Computed values

MgVO$_{3}$ [#63]; r²SCAN; largest spin moment on one atom: 1.021 μB
Mn$_{2}$CoZn (110) surface [#216], 4.0 Å film; r²SCAN; largest spin moment on one atom: 4.009 μB
YbNi$_{4}$B [#191], Pd-for-Ni substitution (Pd$_\text{Ni}$) (6-fold site), 1 in 24; GGA-PBEsol (remark: doubtful); largest spin moment on one atom: 0.253 μB
Rh$_{4}$CoNi$_{5}$ (110) surface [#12], 10.5 Å film; HSE; largest spin moment on one atom: 2.343 μB